Computed values

Q: What does r²SCAN give for Al2Ga2P3As (Fmm2)?
A: The highest zone-center phonon frequency of the computed cell is 436.4 1/cm.

Q: What does GGA-PBEsol give for VIr3 (Pm-3m)?
A: The bulk modulus B_0 is 357 GPa.

Task: estimate the r²SCAN result for GaAlSTeSe (P1).
Answer: static ε_r 9.4

Q: What does GGA-PBEsol give for Cs2AgSb (Cmcm)?
A: The average volume per atom is 40.1 Å^3/atom.

Q: What does N12 give for NbIr (P4/mmm) (-1.6% biaxial strain in the (110) plane) (remark: without LO-TO splitting)?
A: The highest Γ-point phonon frequency is 209 1/cm.

Q: What does GGA-PBEsol give for BeZn4Se3Te2 (Imm2) (uniaxial [010] strain of -1.5%)?
A: The lowest zone-centre optic mode frequency (negative when imaginary) is 44.26 1/cm.

Task: estimate the BEEF-vdW result for Pb3MgSnTe5 (R3m).
Answer: ΔE_f -0.46 eV/atom

Task: estimate the r²SCAN+D4 result for Ba6MgZnO8 (R32).
Answer: calculated band gap 2.56 eV

Q: What does r²SCAN give for Na2CdThTe4 (P2/m)?
A: The ΔE_f is -1.12 eV/atom.

Q: What does GGA-PBEsol give for Ti2MoGa2 (C2/m) (remark: without LO-TO splitting)?
A: The highest Γ-point phonon frequency is 276 1/cm.

Task: estimate the DFT-LDA result for Hf4AlC2As (P-6m2).
Answer: ΔE_f -0.90 eV/atom

Q: What does r²SCAN give for In3AlP3As (Amm2) ((010) biaxial strain, ε = -1.2%)?
A: The average volume per atom is 24.6 Å^3/atom.

Task: estimate the r²SCAN result for MgSiO3 post-perovskite (Cmcm) (+1% uniaxial strain along [010]).
Answer: longest Si bond length in the first coordination shell 1.807 Å and mean transverse strain ε_trans -0.115 %

Task: estimate the AM05 result for BiGaO3 (Cm) ((001) biaxial strain, ε = -1%).
Answer: energy relative to the unstrained structure 1.958 meV atom⁻¹ and mean biaxial stress (tension positive) -2.384 GPa

Q: What does GGA-PBEsol give for Zn4Si (Im-3m)?
A: The ΔE_f is 0.31 eV/atom.

Q: What does PBEsol+U give for Cs2MoOBr5 (I4mm) ((001) biaxial strain, ε = +1.5%)?
A: The maximum site-projected spin moment is 0.968 μB.

Task: estimate the HSE result for TiAgAl3 (P3m1) (remark: without LO-TO splitting).
Answer: highest Γ-point phonon frequency 340 1/cm

Task: estimate the rVV10 result for NbOIBr2 (C2) (remark: without LO-TO splitting).
Answer: highest Γ-point phonon frequency 501 1/cm

Task: estimate the DFT-LDA result for Sc2PtGa3 (P3m1).
Answer: ΔE_f -0.85 eV/atom

Task: estimate the GGA-PBEsol result for B1 NaCl ((110) biaxial strain, ε = +1.6%).
Answer: static ε_r 6.4
As measured, unstrained NaCl (rocksalt, Fm-3m) has a static permittivity of 5.9 (at 1 kHz).

Q: What does N12 give for V2In (I4/mmm) ((001) biaxial strain, ε = -3%)?
A: The average volume per atom is 15.2 Å^3/atom.

Q: What does PBEsol+DMFT give for SrMnCoP2 (I-4m2) (at the lattice parameters of SrMnIrP2)?
A: The calculated band gap is 0.00 eV.

Q: What does r²SCAN give for La7In (Fm-3m)?
A: The average volume per atom is 34.1 Å^3/atom.

Q: What does HSE give for Cs2RbTlCl4 (I4/mmm) (uniaxial [001] strain of +1%) (remark: without LO-TO splitting)?
A: The highest Γ-point phonon frequency is 125 1/cm.

Task: estimate the GGA-PBEsol result for BaCdAu2Ga (I-4m2).
Answer: ΔE_f -0.51 eV/atom

Task: estimate the PBEsol+DMFT result for ZrTiTa2Si2 (P4mm).
Answer: long-time d-shell moment in the paramagnet (maximum over sites) 0.108 μB, largest instantaneous d-shell magnetic moment 1.621 μB and ratio of the quasiparticle effective mass to the band mass 1.067

Task: estimate the GGA-PBEsol result for body-centered tetragonal Ga.
Answer: average DOS within approximately ±0.2 eV of the Fermi level 0.348 states/eV per atom, mean magnitude of the group velocity on the Fermi surface 17.28 10⁵ m/s, unscreened plasma energy averaged over polarisation directions 12.68 eV, intraband plasma energy for polarisation parallel to the basal plane 12.49 eV, free-carrier plasma energy in the c direction 13.06 eV and (ρλ)_avg over directions 5.435 10⁻¹⁶ Ω m²

Q: What does r²SCAN+D3(BJ) give for SrHfV2O8 (P-3m1)?
A: The calculated min. direct gap is 3.555 eV.

Task: estimate the LAK result for Mg4AlNbO8 (F-43m).
Answer: average volume per atom 10.5 Å^3/atom

Q: What does GGA-PBEsol give for NbIrNiZn (I-4m2) (remark: doubtful: two programs disagree under PBEsol)?
A: The ρλ along the c-axis is 51.27 10⁻¹⁶ Ω m².

Q: What does HSE give for Cd3Zn2STe4 (Cm) ((010) in-plane biaxial strain of -3.6%, no out-of-plane cell relaxation)?
A: The avg. NN distance r_NN is 2.556 Å, the minimum first-shell distance around Te is 2.597 Å and the longest Te bond length in the first coordination shell is 2.775 Å.

Task: estimate the ωB97X result for PbNb2O6 (C2/m).
Answer: calculated min. direct gap 9.037 eV